Calculated properties

Task: estimate the transition-state theory on rev-vdW-DF2//r2SCAN+rVV10 (no better than guessing on published processes) result for the initial uptake of HfCl4 after the inhibitor trichloro(propyl)silane (100 Pa; a layer with a one-molecule gap in each cell wherever it stays) on bare W(110) surface versus an amorphous Si3N4 surface with 4.3 NH2 per nm² and 4.3 NH per nm² (10 Pa precursor partial pressure) (remark: this method missed its lab check on sticking probabilities; first steps on ideal surfaces, not a film's selectivity; one patch of a glass that a learned potential made; the slab has a lower form; this approach missed its lab check on selectivity; uptake on W(110) is rough).
Answer: log10(R_W(110)/R_Si3N4) for uptake at 150 °C 19.4 and log10(R_W(110)/R_Si3N4) for uptake at 250 °C 16.8

Q: What does rev-vdW-DF2 give for Si2I6 as a crystalline solid (molecular crystal, SG Pnma, 4 f.u./primitive cell)?
A: The D_calc is 4.146 g/cm³, the smallest lattice constant is 7.802 Å, the lattice constant along the cell axis of intermediate length is 12.375 Å, the longest lattice parameter is 13.567 Å and the wavenumber of the lowest-lying optical phonon at the Brillouin zone center is 19 1/cm.